crystal & symmetry & case & method & remark & result \\
\hline
HfCrFeAl & F-43m & neutral antisite Al on the Hf sublattice, 32-atom cell & r2SCAN meta-GGA & doubtful & average outward breathing displacement of the defect's nearest neighbours -0.067 angstrom; maximum change in position of a host atom 0.101 angstrom \\
BaAg4Zn4 & I4/m & - & HSE06 hybrid DFT & - & calculated VBM–CBM gap 0.00 eV \\
InAu2Sb(110) & P4/mmm & 8.4 Å film & rev-vdW-DF2 & - & calculated VBM–CBM gap 0.00 eV \\
211 MAX phase Ta2AlC & - & Ag-for-Ta substitution, 1 in 16 & r2SCAN meta-GGA & - & average DOS within approximately ±0.4 eV of the Fermi level 0.310 states/eV per atom \\